Q: What does hybrid DFT (HSE06) give for thallium arsenic selenide (Tl3AsSe3) [R3m, rhombohedral]?
A: The ΔE_f is -0.35 eV per atom.